First-principles data

| Crystal | Space group | Theory | Remark | Bulk modulus B0 [GPa] |
|---|---|---|---|---|
| Sr₂ZnSb₂ | Cmc2₁, no. 36 | PET-MAD-S 1.6+D3(BJ) (machine-learned potential) | - | 36 |
| Ag₂GaAlO₄ | I-4, no. 82 | DFT-r2SCAN | doubtful: the cell is unstable against strain in DFT | 122 |
| Mg₃Y₃Zn₂Al | P-62m, no. 189 | DFT-PBEsol | - | 59 |
| Zr₂V₂MoIr | Cmcm, no. 63 | PET-OMAD-S (machine-learned potential) | - | 171 |
| ZrNi₆Si₆ | P6/mmm, no. 191 | MACE-MPA-0 (machine-learned potential) | - | 182 |
| Nb2V3W3 | Cmmm | DFT-PBEsol | - | 234 |
| Cu₄Sn₂Te₅S | P1, no. 1 | SevenNet-0 (machine-learned potential) | - | 45 |
| Rb₂K₂CdP₂ | R-3m, no. 166 | MACE-MPA-0 (machine-learned potential) | - | 14 |
| Hg₂Zn₃Te₅ | I-4m2, no. 119 | DFT-PBEsol | - | 47 |
| Cs₂CaZn₂S₄ | C2/m, no. 12 | PBE0 | - | 30 |
| Co2Ni3 | I4/mmm | PET-OMat-S (machine-learned potential) | - | 193 |
| RuIrO4 | I41md | DFT-HSE06 | - | 311 |
| Ga₂TeSe₄ | I4/m, no. 87 | PBEsol+D3(BJ) | - | 34 |
| Ti₄NbVSi₄ | P4/m, no. 83 | PET-MAD-S 1.6 (machine-learned potential) | - | 148 |
| PbTi2O5 | Pmmn | SevenNet-l3i5 (machine-learned potential) | - | 57 |
| CsRbF₄ | Cmmm, no. 65 | DFT-PBEsol | - | 22 |
| K₄Ag₂SbBi | Amm2, no. 38 | DFT-PBEsol | - | 19 |
| Y₃Ge₂Si₂ | C2/m, no. 12 | DFT-PBEsol | - | 90 |
| ScPdAuAg | I-4m2 | DFT-PBEsol | - | 145 |
| V₉Te₂Se₆ | P1, no. 1 | MACE-MPA-0 (machine-learned potential) | - | 58 |
| MgScPd₄Ga₂ | R-3m, no. 166 | DFT-PBEsol | - | 141 |
| Nb3MoRu2 | Cmmm | DFT-PBEsol | - | 250 |
| MnAuZn6 | P4/mmm | SevenNet-0 (machine-learned potential) | doubtful: it relaxed to a cell whose proportions differ from the given one's by over 8% | 89 |
| IrCoRhAl₄ | Amm2, no. 38 | DFT-r2SCAN | - | 179 |
| CaPd₄Ga₆ | P-6m2, no. 187 | DFT-PBEsol | - | 113 |
| Sb₂Se₂S | C2/m, no. 12 | r2SCAN+D3(BJ) | - | 37 |
| La₄CoBi₂ | Cmmm, no. 65 | DFT-HSE06 | - | 45 |
| Ca₂Y₄AlGaO₂ | I4/mmm, no. 139 | HISS | - | 81 |
| Ag2CdGeSeTe3 | Cm | SevenNet-0 (machine-learned potential) | - | 39 |
| W₂PtPd₃ | Pmm2, no. 25 | DFT-PBEsol | - | 284 |
| Ru₂ZnO₆ | P4₂/mnm, no. 136 | MACE-MPA-0 (machine-learned potential) | - | 181 |
| LuCuSrSe₃ | Cmcm, no. 63 | DFT-PBEsol | - | 55 |